Simulation summary

* gas-phase silylation reaction Rh(CH2CHCH2)(CO)2 + Si2H6 → Rh(SiH3)(CO)2 + SiH3CH2CHCH2: ωB97X-D3(BJ) transition-state entropy at 298 K and 1 bar (relative to the separated reactants, singlet path, step 1 of 2) -173.8 J/(mol K), zero-point contribution to the transition-state enthalpy (relative to the separated reactants, singlet path, step 1 of 2) 7.0 kJ/mol
* gas-phase ligand exchange Mo(CH2CHCH2)Cp(CO)2 + Zn(C2H5)2 → Mo(C2H5)Cp(CO)2 + Zn(CH2CHCH2)(C2H5): ωB97X-D3(BJ) transition-state entropy at 298 K and 1 bar (relative to the separated reactants, singlet path, step 1 of 2) -191.2 J/(mol K), zero-point contribution to the transition-state enthalpy (relative to the separated reactants, singlet path, step 1 of 2) -0.9 kJ/mol
* gas-phase reaction Zr(N(CH3)2)4 + cyclo[OSiH2OSiH2] → Zr(OSiH2OSiH2N(CH3)2)(N(CH3)2)3, second reactant: a molecular model of a siloxane ring of two Si; surface modeled: silica: ωB97X-D3(BJ) transition-state entropy at 298 K and 1 bar (relative to the separated reactants, singlet path, step 2 of 2) -205.8 J/(mol K), zero-point contribution to the transition-state enthalpy (relative to the separated reactants, singlet path, step 2 of 2) 12.1 kJ/mol
* the gas-phase reaction Zr(N(CH3)2)4 + cyclo[NHSiH2NHSiH2] → Zr(NHSiH2NHSiH2N(CH3)2)(N(CH3)2)3, second reactant: a molecular model of a silazane ring of two Si; surface modeled: silicon nitride: ωB97X-D3(BJ) (remark: a structure keeps a stray imaginary mode) transition-state entropy at 298 K and 1 bar (relative to the separated reactants, singlet path, step 2 of 2) -227.1 J/(mol K), zero-point contribution to the transition-state enthalpy (relative to the separated reactants, singlet path, step 2 of 2) 15.8 kJ/mol
* WO2Cl2 + BH3 → WH(O)(BH2O)Cl2 (addition, gas phase): ωB97X-D3(BJ) transition-state entropy at 298 K and 1 bar (relative to the separated reactants, singlet path, step 2 of 2) -142.7 J/(mol K), zero-point contribution to the transition-state enthalpy (relative to the separated reactants, singlet path, step 2 of 2) 10.3 kJ/mol
* gas-phase reaction HCl + Si(NH2)4 → NH3 + SiCl(NH2)3, second reactant: a molecular model of an amino group; surface modeled: silicon nitride: ωB97X-D3(BJ) transition-state entropy at 298 K and 1 bar (relative to the separated reactants, singlet path, step 1 of 2) -136.2 J/(mol K), zero-point contribution to the transition-state enthalpy (relative to the separated reactants, singlet path, step 1 of 2) 4.5 kJ/mol
* exchange reaction MoOF4(g) + AlH(CH3)2(g) → MoH(O)F3(g) + Al(CH3)2F(g): ωB97X-D3(BJ) (ωB97X-V for some structures) transition-state entropy at 298 K and 1 bar (relative to the separated reactants, singlet path, step 2 of 2) -168.6 J/(mol K), zero-point contribution to the transition-state enthalpy (relative to the separated reactants, singlet path, step 2 of 2) 8.9 kJ/mol
* RhCl(CO)2 + N2H4 → Rh(NH2NH)(CO)2 + HCl (gas-phase protonolysis): ωB97X-D3(BJ) transition-state entropy at 298 K and 1 bar (relative to the separated reactants, singlet path, step 1 of 2) -192.9 J/(mol K), zero-point contribution to the transition-state enthalpy (relative to the separated reactants, singlet path, step 1 of 2) 7.6 kJ/mol
* RhCl(PF3)2 + N2H4 → Rh(NH2NH)(PF3)2 + HCl (gas-phase protonolysis): ωB97X-D3(BJ) transition-state entropy at 298 K and 1 bar (relative to the separated reactants, singlet path, step 1 of 2) -191.4 J/(mol K), zero-point contribution to the transition-state enthalpy (relative to the separated reactants, singlet path, step 1 of 2) 6.1 kJ/mol
* gas-phase silylation reaction PtCl2(CO)2 + SiH4 → Pt(SiH3)Cl(CO)2 + HCl: ωB97X-D3(BJ) transition-state entropy at 298 K and 1 bar (relative to the separated reactants, singlet path, step 2 of 2) -117.1 J/(mol K), zero-point contribution to the transition-state enthalpy (relative to the separated reactants, singlet path, step 2 of 2) -2.5 kJ/mol
* the gas-phase ligand exchange Cu(acac)2 + AlH(CH3)2 → CuH(acac) + Al(acac)(CH3)2, acac: acetylacetonate: ωB97X-D3(BJ) transition-state entropy at 298 K and 1 bar (relative to the separated reactants, doublet path, step 1 of 2) -189.2 J/(mol K), zero-point contribution to the transition-state enthalpy (relative to the separated reactants, doublet path, step 1 of 2) 7.0 kJ/mol
* vapor-phase oxidative addition (OA) step RhCl(CO) + HI → RhHClI(CO): ωB97X-D3(BJ) transition-state entropy at 298 K and 1 bar (relative to the separated reactants, triplet path) -109.3 J/(mol K), zero-point contribution to the transition-state enthalpy (relative to the separated reactants, triplet path) -0.2 kJ/mol
* gas-phase oxygen atom transfer reaction WOF4 + CO → WF4 + CO2: ωB97X-D3(BJ) transition-state entropy at 298 K and 1 bar (relative to the separated reactants, singlet path) -150.3 J/(mol K), zero-point contribution to the transition-state enthalpy (relative to the separated reactants, singlet path) 6.1 kJ/mol
* exchange reaction CuCl(g) + Al(C2H5)3(g) → Cu(C2H5)(g) + Al(C2H5)2Cl(g): ωB97X-D3(BJ) transition-state entropy at 298 K and 1 bar (relative to the separated reactants, singlet path, step 2 of 2) -182.7 J/(mol K), zero-point contribution to the transition-state enthalpy (relative to the separated reactants, singlet path, step 2 of 2) 4.5 kJ/mol
* gas-phase ligand exchange Ir(acac)(CO)2 + AlCl3 → IrCl(CO)2 + Al(acac)Cl2, acac: acetylacetonate: ωB97X-D3(BJ) transition-state entropy at 298 K and 1 bar (relative to the separated reactants, singlet path, step 1 of 2) -180.3 J/(mol K), zero-point contribution to the transition-state enthalpy (relative to the separated reactants, singlet path, step 1 of 2) 2.0 kJ/mol
* exchange reaction InCl3(g) + Al(C2H5)3(g) → In(C2H5)Cl2(g) + Al(C2H5)2Cl(g): ωB97X-D3(BJ) transition-state entropy at 298 K and 1 bar (relative to the separated reactants, singlet path) -184.2 J/(mol K), zero-point contribution to the transition-state enthalpy (relative to the separated reactants, singlet path) 7.5 kJ/mol
* exchange reaction TiBr4(g) + SiH2Cl2(g) → TiHBr3(g) + SiHBrCl2(g): ωB97X-D3(BJ) transition-state entropy at 298 K and 1 bar (relative to the separated reactants, singlet path) -161.3 J/(mol K), zero-point contribution to the transition-state enthalpy (relative to the separated reactants, singlet path) 3.7 kJ/mol
* exchange reaction Rh(CH2CHCH2)3(g) + BH3(g) → RhH(CH2CHCH2)2(g) + BH2CH2CHCH2(g): ωB97X-D3(BJ) transition-state entropy at 298 K and 1 bar (relative to the separated reactants, singlet path, step 2 of 2) -149.2 J/(mol K), zero-point contribution to the transition-state enthalpy (relative to the separated reactants, singlet path, step 2 of 2) 7.8 kJ/mol
* vapor-phase oxidative addition (OA) step RhCl(CO)2 + SiH4 → RhH(SiH3)Cl(CO)2: ωB97X-D3(BJ) transition-state entropy at 298 K and 1 bar (relative to the separated reactants, singlet path, step 2 of 2) -147.2 J/(mol K), zero-point contribution to the transition-state enthalpy (relative to the separated reactants, singlet path, step 2 of 2) 6.7 kJ/mol
* gas-phase ligand exchange Ir(MeCp)(chd) + Al(CH3)3 → Ir(CH3)(chd) + Al(MeCp)(CH3)2, chd: 1,3-cyclohexadiene: ωB97X-D3(BJ) transition-state entropy at 298 K and 1 bar (relative to the separated reactants, singlet path, step 1 of 2) -204.6 J/(mol K), zero-point contribution to the transition-state enthalpy (relative to the separated reactants, singlet path, step 1 of 2) 5.4 kJ/mol
* the gas-phase ligand exchange MoCl5 + BH3 → MoHCl4 + BH2Cl: ωB97X-D3(BJ) transition-state entropy at 298 K and 1 bar (relative to the separated reactants, doublet path, step 2 of 2) -131.7 J/(mol K), zero-point contribution to the transition-state enthalpy (relative to the separated reactants, doublet path, step 2 of 2) 8.5 kJ/mol
* gas-phase reaction Hf(N(CH3)2)3Cp + cyclo[OSiH2OSiH2] → Hf(OSiH2OSiH2N(CH3)2)(N(CH3)2)2Cp, second reactant: a molecular model of a siloxane ring of two Si; surface modeled: silica: ωB97X-D3(BJ) transition-state entropy at 298 K and 1 bar (relative to the separated reactants, singlet path, step 2 of 2) -220.0 J/(mol K), zero-point contribution to the transition-state enthalpy (relative to the separated reactants, singlet path, step 2 of 2) 13.0 kJ/mol
* gas-phase ligand exchange RuCp2 + AlH3 → RuHCp + AlH2Cp: ωB97X-D3(BJ) transition-state entropy at 298 K and 1 bar (relative to the separated reactants, singlet path, step 1 of 2) -133.1 J/(mol K), zero-point contribution to the transition-state enthalpy (relative to the separated reactants, singlet path, step 1 of 2) 5.5 kJ/mol
* gas-phase silylation Rh(acac)(cod) + SiH4 → Rh(SiH3)(cod) + Hacac, Hacac: acetylacetone (enol), acac: acetylacetonate, cod: 1,5-cyclooctadiene: ωB97X-D3(BJ) transition-state entropy at 298 K and 1 bar (relative to the separated reactants, singlet path, step 1 of 2) -147.3 J/(mol K), zero-point contribution to the transition-state enthalpy (relative to the separated reactants, singlet path, step 1 of 2) 7.7 kJ/mol
* gas-phase oxidative addition Mo(CH2CHCH2)Cp(CO) + SiH2Cl2 → MoH(CH2CHCH2)(SiHCl2)Cp(CO): ωB97X-D3(BJ) transition-state entropy at 298 K and 1 bar (relative to the separated reactants, singlet path, step 2 of 2) -177.1 J/(mol K), zero-point contribution to the transition-state enthalpy (relative to the separated reactants, singlet path, step 2 of 2) 3.6 kJ/mol
* the gas-phase oxidative addition IrCl3 + SiH4 → IrH(SiH3)Cl3: ωB97X-D3(BJ) (remark: spin-contaminated) transition-state entropy at 298 K and 1 bar (relative to the separated reactants, singlet path, step 2 of 2) -155.3 J/(mol K), zero-point contribution to the transition-state enthalpy (relative to the separated reactants, singlet path, step 2 of 2) 8.8 kJ/mol
* gas-phase oxidative addition Ru(Me-amd)2(CO) + HCl → RuH(Me-amd)2Cl(CO), Me-amd: N,N'-dimethylacetamidinate: ωB97X-D3(BJ) transition-state entropy at 298 K and 1 bar (relative to the separated reactants, singlet path, step 1 of 2) -137.2 J/(mol K), zero-point contribution to the transition-state enthalpy (relative to the separated reactants, singlet path, step 1 of 2) 3.9 kJ/mol
* the gas-phase silylation Ir(acac)(CO)2 + SiH2Cl2 → Ir(SiHCl2)(CO)2 + Hacac, Hacac: acetylacetone (enol), acac: acetylacetonate: ωB97X-D3(BJ) transition-state entropy at 298 K and 1 bar (relative to the separated reactants, singlet path, step 2 of 2) -154.3 J/(mol K), zero-point contribution to the transition-state enthalpy (relative to the separated reactants, singlet path, step 2 of 2) -5.3 kJ/mol
* the gas-phase reaction HN(CH3)2 + Si(OH)3(Si(OH)3) → SiH(OH)3 + Si(OH)3(N(CH3)2), second reactant: a molecular model of an oxygen vacancy, which is an Si-Si bond; surface modeled: silica: ωB97X-D3(BJ) transition-state entropy at 298 K and 1 bar (relative to the separated reactants, singlet path, step 2 of 2) -188.2 J/(mol K), zero-point contribution to the transition-state enthalpy (relative to the separated reactants, singlet path, step 2 of 2) -3.1 kJ/mol
* gas-phase reaction Hf(CH3O)(MeCp)2(CH3) + Si(NH2)4 → Hf(MeCp)2(CH3)(NH2) + Si(NH2)3(OCH3), second reactant: a molecular model of an amino group; surface modeled: silicon nitride: ωB97X-D3(BJ) transition-state entropy at 298 K and 1 bar (relative to the separated reactants, singlet path, step 2 of 2) -208.3 J/(mol K), zero-point contribution to the transition-state enthalpy (relative to the separated reactants, singlet path, step 2 of 2) 7.6 kJ/mol
* gas-phase ligand exchange Ir(acac)(CO)2 + AlH3 → IrH(CO)2 + AlH2(acac), acac: acetylacetonate: ωB97X-D3(BJ) transition-state entropy at 298 K and 1 bar (relative to the separated reactants, singlet path, step 1 of 2) -162.3 J/(mol K), zero-point contribution to the transition-state enthalpy (relative to the separated reactants, singlet path, step 1 of 2) 8.8 kJ/mol
* the gas-phase silylation Ru(MeCp)2 + SiH4 → Ru(MeCp)(SiH3) + MeCpH, MeCpH: 1-methylcyclopentadiene: ωB97X-D3(BJ) transition-state entropy at 298 K and 1 bar (relative to the separated reactants, singlet path, step 1 of 2) -140.5 J/(mol K), zero-point contribution to the transition-state enthalpy (relative to the separated reactants, singlet path, step 1 of 2) 4.8 kJ/mol